Computed values

compound	symmetry	case	theory	remark	result
ScSn₂TaO₆	Pmm2	-	SevenNet-0 (machine-learned potential)	without LO-TO splitting	highest phonon wavenumber at q = 0 (without LO–TO splitting) 755 cm⁻¹
Ba₂TiTaO₆	P4/mmm	+1% (100) biaxial strain	PBE	-	lattice parameter c 8.240 Å; calculated density 7.269 g/cm^3; average nearest-neighbor distance 2.185 Å; smallest first-neighbour distance of barium 2.805 Å; distance from Ba to its farthest first-shell neighbor 2.993 Å; strain component in the direction normal to (100) -0.585 %